With GGA-PBEsol, we obtain for scheelite-type AgTcO₄ (remark: doubtful: it includes the strain energy of another functional's geometry) a heat of formation of -1.10 eV per atom.

With LDA, we obtain for a (112̄0)-oriented Zr₂CS MAX phase surface (8.5 Å thick layer) (remark: doubtful: it includes the strain energy of another functional's geometry) an E_surf of 2.66 J m⁻².

Calculations on a (010)-oriented FeNiB surface (space group No. 46) (10.0 Å thick layer) with r²SCAN yield an electronic DOS in a window of about ±0.2 eV centered on the Fermi energy of 0.460 states/eV per atom, a spin polarization around the Fermi energy of -52.23 % and a largest atomic spin magnetic moment of 2.766 Bohr magnetons.

With PET-OMAD-S (machine-learned potential), we obtain for a titanium dopant on a niobium site (site 4 of 4) in Nb₆AsP₅ (space group No. 5) (on 1 of 30 sublattice sites) an energy of substitution of -0.35 eV.